First-principles data

Task: estimate the r²SCAN result for GdSc3O6 [Pbca] (remark: the magnetic order is undecided).
Answer: magnetic moment 0.00 μB/atom

Task: estimate the r²SCAN+rVV10 result for Ag2ZnGeTe4 [I-42m].
Answer: magnetic moment 0.00 μB/atom

Q: What does r²SCAN give for Fe5Pt2 [C2/m]?
A: The magnetic moment is 2.23 μB/atom.

Task: estimate the r²SCAN+U result for Bi3WO7 [P1] (remark: the magnetic order is undecided).
Answer: magnetic moment 0.09 μB/atom

Task: estimate the r²SCAN+rVV10 result for CuGaMoO5 [P-1].
Answer: magnetic moment 0.00 μB/atom

Q: What does HSE give for Lu6HgSnO12 [R3]?
A: The magnetic moment is 0.00 μB/atom.

Q: What does r²SCAN give for BeAlAsTe [R3m]?
A: The magnetic moment is 0.00 μB/atom.

Q: What does r²SCAN give for CaCr2Bi2 [Pmma]?
A: The magnetic moment is 0.00 μB/atom.

Q: What does r²SCAN give for Na4RuO4 [I4/m] (remark: the magnetic order is undecided)?
A: The magnetic moment is 0.22 μB/atom.

Task: estimate the r²SCAN+rVV10 result for Ba2HfNbTe6 [P21/m] (remark: the magnetic order is undecided).
Answer: magnetic moment 0.10 μB/atom

Task: estimate the DFT-LDA result for ThPH [P63/mmc].
Answer: magnetic moment 0.00 μB/atom

Q: What does r²SCAN+rVV10 give for Mg2Ti2Se5 [I4/mmm]?
A: The magnetic moment is 0.00 μB/atom.

Q: What does GGA-PBEsol give for Ni4SbAs3 [Pmmn]?
A: The magnetic moment is 0.00 μB/atom.

Task: estimate the r²SCAN+rVV10 result for Nb2Se5 [C2/m] (remark: the magnetic order is undecided).
Answer: magnetic moment 0.00 μB/atom

Q: What does r²SCAN+U give for PbCu2O3 [C2/c]?
A: The magnetic moment is 0.00 μB/atom.

Q: What does r²SCAN+rVV10 give for Ti2CO2 [Pmn21]?
A: The magnetic moment is 0.00 μB/atom.

Task: estimate the r²SCAN+rVV10 result for Mg5Se3 [P4/mmm].
Answer: magnetic moment 0.00 μB/atom

Q: What does r²SCAN+rVV10 give for LiCo(SCN)4 [P2/m]?
A: The magnetic moment is 0.00 μB/atom.

Q: What does r²SCAN+rVV10 give for Cu2HfRuS5 [P63/mmc]?
A: The magnetic moment is 0.00 μB/atom.

Q: What does r²SCAN give for Y2Zn2O5 [C2/c]?
A: The magnetic moment is 0.00 μB/atom.

Q: What does r²SCAN+rVV10 give for LaCr2As3 [P63/mmc]?
A: The magnetic moment is 0.00 μB/atom.

Q: What does r²SCAN+U+rVV10 give for ZrV2O6 [Pbca]?
A: The magnetic moment is 0.00 μB/atom.

Q: What does r²SCAN give for Fe2CoB2 [P4/mbm]?
A: The magnetic moment is 1.24 μB/atom.

Q: What does r²SCAN+U give for Co2InAlO6 [C2]?
A: The magnetic moment is 0.00 μB/atom.

Q: What does r²SCAN give for MnO3 (manganese(VI) oxide) [Pm-3m]?
A: The magnetic moment is 0.00 μB/atom.

Task: estimate the r²SCAN+rVV10 result for ZnAl2TaS6 [Cm].
Answer: magnetic moment 0.01 μB/atom

Task: estimate the r²SCAN result for Sc3Ge2 [I4/mcm] (remark: the magnetic order is undecided).
Answer: magnetic moment 0.06 μB/atom

Q: What does r²SCAN give for YPt [Cmcm]?
A: The magnetic moment is 0.00 μB/atom.

Q: What does r²SCAN+rVV10 give for Mn5CP2 [Pnma]?
A: The magnetic moment is 0.00 μB/atom.

Q: What does r²SCAN give for Pd3AgGe [Pbcm]?
A: The magnetic moment is 0.00 μB/atom.

Q: What does r²SCAN give for NaAgFe2S4 [Pc]?
A: The magnetic moment is 1.25 μB/atom.

Q: What does r²SCAN give for MnCoIr2 [P4/mmm]?
A: The magnetic moment is 0.34 μB/atom.